At the r2SCAN+rVV10 level, Na2Se(110)/InAs(110), lattice match 3 shows a W_sep of 0.467 J m⁻², a minimum atom–atom distance between film and substrate of 2.46 angstrom and an interface dipole potential step ΔV of -1.36 eV.
According to r2SCAN+rVV10, In(101)/Fe3O4(111) has a W_sep of 1.30 J m⁻², a minimum atom–atom distance between film and substrate of 2.23 angstrom and a V_CPD of -1.25 eV.
According to r2SCAN+rVV10, B(11-20)/BaSnO3(110) has a W_sep of 3.01 J m⁻², a minimum atom–atom distance between film and substrate of 1.40 angstrom and an interface dipole potential step ΔV of -0.227 eV.
According to r2SCAN+rVV10, Pt(111)/RbLaS2(0001) (remark: this method failed a lab check: work of separation) has a W_sep of 0.452 J m⁻².